Simulation summary

| formula | space group | system | theory | remark | result | lab value |
|---|---|---|---|---|---|---|
| CeFe4As12 | Im-3 | - | DFT (r2SCAN) | - | density 7.42 g/cm³; energy above competing phases -36 meV/atom; cohesive energy 3.69 eV/atom; states at Fermi level 0.07 per eV per atom | - |
| CrMgCs2Cl6 | C2/m | - | r²SCAN+rVV10 | - | formation energy -2.11 eV/atom | - |
| GdFeSi | P4/nmm | - | DFT (PBE) | - | formation energy -0.62 eV/atom | - |
| KLiBe2Cl6 | C2/c | no spin | DFT (PBE) | - | density 2.02 g/cm³; cohesive energy 3.50 eV/atom | - |
| NiCs4O5 | C2/m | - | r²SCAN+U | the magnetic order is undecided | net magnetic moment 0.10 μB/atom | - |
| Zr2HgO4F2 | C2/m | - | r²SCANh | - | formation energy -3.09 eV/atom | - |
| Ce2OBr | I-4m2 | - | r²SCAN+rVV10 | - | density 6.40 g/cm³; energy above competing phases 207 meV/atom; cohesive energy 5.43 eV/atom; states at Fermi level 0.00 per eV per atom | - |
| Bi2AuTm3Pr3 | P-62m | - | DFT (r2SCAN) | - | volume 30.0 Å³/atom | - |
| GaLu2Ge2 | P4/mbm | - | DFT (r2SCAN) | - | volume 20.2 Å³/atom | - |
| Mn2LiN2 | Pc | - | DFT (r2SCAN) | the magnetic order is undecided | net magnetic moment 0.00 μB/atom | - |
| Hg7O6F2 | C2 | - | r²SCAN+D4 | - | density 10.48 g/cm³ | - |
| Pb2NaRbS3 | Cc | - | r²SCAN+rVV10 | - | shear modulus 7.6 GPa; Young's modulus 19.5 GPa | - |
| Ca2MnSbO6 | P-1 | - | DFT (r2SCAN) | - | largest atomic moment 3.26 μB; magnetisation 0.00 T; lead of parallel spins over the best other order -6 meV per magnetic atom | - |
| Ga2Sc | P6/mmm | - | DFT (PBE) | - | net magnetic moment 0.00 μB/atom | - |
| Pd11Hf8 | P4/mmm | - | DFT (r2SCAN) | - | net magnetic moment 0.00 μB/atom | - |
| Rb2TiSb2S6 | P-3 | - | r²SCAN+rVV10 | - | formation energy -1.03 eV/atom | - |
| Fe2CuS6 | Pnnm | - | DFT (PBE) | - | density 4.67 g/cm³; energy above competing phases 63 meV/atom; cohesive energy 3.86 eV/atom; states at Fermi level 0.41 per eV per atom | - |
| AlMgKF6 | F-43m | - | DFT (r2SCAN) | - | bulk modulus 92 GPa | - |
| RhMnTe | F-43m | - | DFT (PBE) | - | volume 19.4 Å³/atom | - |
| MnTcO3 | R3c | - | PBE+U | - | calculated band gap 0.72 eV | - |
| CuMnSrGe2 | P4_2/mmc | - | DFT (r2SCAN) | - | volume 19.4 Å³/atom | - |
| TiCsF4 | Cmmm | - | DFT (r2SCAN) | the magnetic order is undecided | net magnetic moment 0.00 μB/atom | - |
| NaInF4 | I41/amd | - | hybrid DFT (HSE06) | - | net magnetic moment 0.00 μB/atom | - |
| CoSn-type tantalum nitride | - | - | DFT (PBE) | - | density 13.86 g/cm³; cohesive energy 7.42 eV/atom; states at Fermi level 0.13 per eV per atom | density 14.34 g/cm³ (B35 type); TaN (hexagonal, P-62m): cohesive energy 7.8 eV per atom (atomization enthalpy at 298 K, thermochemical cycle) |